DFT results

* Y5B (I4/m): DFT-r2SCAN calculated band gap 0.00 eV
* chalcopyrite ZnGeSb2 (I-42d): DFT-HSE06 calculated band gap 0.51 eV